crystal; space group; system; functional; average transverse strain [%]
rhombohedral bismuth nickel oxide; R3c; +1% uniaxial strain along [0001]; r2SCAN; -0.225
tetragonal hafnium(IV) silicate; I41/amd; +1.5% uniaxial strain along [110]; r2SCAN; -0.535